Computed values

Formula	Space group	System	Theory	Remark	Result
SnO2	P42/mnm	rutile-type structure, in tension along [001], other stresses relaxed	HSE06 on r2SCAN geometries	past the first instability in r2SCAN; on a coarse k-mesh that may miss the band edges	band gap (at r2SCAN's highest stress) 1.81 eV
GeTe	R3m	polar rhombohedral structure, in biaxial tension in (0001), equal strains in the plane, free along its normal	HSE06 on r2SCAN geometries	past the first instability in r2SCAN; on a coarse k-mesh that may miss the band edges	band gap (at r2SCAN's highest stress) 0.79 eV
Ga1 Se1	P6_3/mmc, hexagonal	mode I cleavage on (0001), β-GaS structure type, cut between atomic planes spaced 3.31 Å, symmetric Se termination	r2SCAN+rVV10	on a k-mesh that may miss the band edges	computed band gap (at a rigid opening of 0.15 Å) 1.47 eV; computed band gap (at a rigid opening of 0.3 Å) 1.52 eV; computed band gap (at a rigid opening of 0.45 Å) 1.58 eV; computed band gap (at a rigid opening of 0.6 Å) 1.62 eV; computed band gap (at a rigid opening of 0.8 Å) 1.68 eV; computed band gap (at a rigid opening of 1.05 Å) 1.74 eV
O2 Zr1	P4_2/nmc, tetragonal	tetragonal structure, [100] uniaxial tensile stress, remaining stresses relaxed to zero	HSE06 on r2SCAN geometries	past the first instability in r2SCAN; on a coarse k-mesh that may miss the band edges	band gap (at r2SCAN's highest stress) 5.44 eV
Ga1 Sb1	F-43m, cubic	uniaxial deformation normal to the (100) planes, Poisson effect suppressed	r2SCAN	on a coarse k-mesh that may miss the band edges	band gap (at r2SCAN's highest stress) 0.00 eV
Si	Fd-3m	cleavage through a sheet of P on Si sites in the (111) plane, 7.8 P per nm² or 1 per primitive cell of the plane, neutral cell, cut between atomic planes 2.36 Å apart	r2SCAN	on a k-mesh that may miss the band edges	computed band gap (rigidly separated, far apart) 0.31 eV
F2 Sr1	Fm-3m, cubic	mode I cleavage on (110), C1 (fluorite) structure, split between adjacent atomic planes spaced 2.05 Å, Sr and F in the top layer of each half	r2SCAN	on a k-mesh that may miss the band edges	computed band gap (at a rigid opening of 1.05 Å) 6.59 eV; computed band gap (at a rigid opening of 1.4 Å) 6.26 eV; computed band gap (at a rigid opening of 1.9 Å) 5.89 eV; computed band gap (at a rigid opening of 2.6 Å) 5.62 eV; computed band gap (at a rigid opening of 3.6 Å) 5.54 eV
Ga1 N1	P6_3mc, hexagonal	periodically ordered alloy containing 1 B_Ga per 8 Ga lattice sites, wurtzite-type, uncharged Ga7BN8 cell in space group P3m1, [0001] tensile loading with all other stresses relaxed to zero	HSE06 on r2SCAN geometries	on a coarse k-mesh that may miss the band edges	band gap (from the highest filled to the lowest empty level, so zero if the guest adds carriers, at r2SCAN's highest stress) 2.61 eV
B1 N1	F-43m, cubic	mode I cleavage on (111), interlayer spacing 1.56 Å at the cut, B termination on one face and N on the other	r2SCAN	on a k-mesh that may miss the band edges	computed band gap (at a rigid opening of 1.05 Å) 1.23 eV; computed band gap (at a rigid opening of 1.4 Å) 0.77 eV; computed band gap (at a rigid opening of 1.9 Å) 0.67 eV; computed band gap (at a rigid opening of 2.6 Å) 0.00 eV; computed band gap (at a rigid opening of 3.6 Å) 0.00 eV
F1 Li1	Fm-3m, cubic	under (001)[110] shear, all other stress components relaxed	HSE06 on r2SCAN geometries	on a coarse k-mesh that may miss the band edges	band gap (at r2SCAN's highest stress) 10.72 eV
Cd1 Te1	F-43m, cubic	under equibiaxial tensile strain in the (110) plane, relaxed along the normal	HSE06 on r2SCAN geometries	past the first instability in r2SCAN; on a coarse k-mesh that may miss the band edges	band gap (at r2SCAN's highest stress) 0.25 eV
In1 Sb1	F-43m, cubic	mode I cleavage on (111), interlayer spacing 2.84 Å at the cut, In termination on one face and Sb on the other	r2SCAN	on a k-mesh that may miss the band edges	computed band gap (at a rigid opening of 0.15 Å) 0.00 eV; computed band gap (at a rigid opening of 0.3 Å) 0.00 eV; computed band gap (at a rigid opening of 0.45 Å) 0.00 eV; computed band gap (at a rigid opening of 0.6 Å) 0.00 eV; computed band gap (at a rigid opening of 0.64 Å) 0.00 eV; computed band gap (at a rigid opening of 0.8 Å) 0.00 eV